First-principles data

formula  space group  functional  energy of formation [eV/atom]
tetragonal Ba2GaO3Br  P4/nmm  MACE-MPA-0 (machine-learned potential)  -2.4